CoAl2 [P-62m]
functional: the RPA on formation and cohesion (on r²SCAN's orbitals)
remark: from ferromagnetic hcp Co
formation energy by the RPA: -0.36 eV per atom

zirconium platinum silicide Zr4PtSi4 [No. 38]
functional: the RPA on formation and cohesion (on r²SCAN's orbitals)
remark: from hcp Zr
formation energy by the RPA: -0.99 eV per atom

Ba2LaSc2AlO8 [No. 26]
functional: the RPA on formation and cohesion (on r²SCAN's orbitals)
formation energy by the RPA: -3.53 eV per atom

strontium antimonide Sr2Sb [No. 139]
functional: the RPA on formation and cohesion (on r²SCAN's orbitals)
formation energy by the RPA: -1.01 eV per atom
cohesive energy by the RPA: 2.94 eV per atom

intermetallic CaIn2 [No. 227]
functional: the RPA on formation and cohesion (on r²SCAN's orbitals)
remark: from fcc In
formation energy by the RPA: -0.35 eV per atom

ScNi2Si2 [I4/mmm]
functional: the RPA on formation and cohesion (on r²SCAN's orbitals)
formation energy by the RPA: -0.69 eV per atom
cohesive energy by the RPA: 4.97 eV per atom

tantalum vanadium oxide TaVO5 [No. 85]
functional: the RPA on formation and cohesion (on r²SCAN's orbitals)
formation energy by the RPA: -2.63 eV per atom

heazlewoodite-type Ni3Se2
functional: the RPA on formation and cohesion (on r²SCAN's orbitals)
formation energy by the RPA: -0.28 eV per atom
cohesive energy by the RPA: 3.78 eV per atom
experimental value: formation enthalpy = -179.5 kJ/mol (298.15 K, direct reaction calorimetry)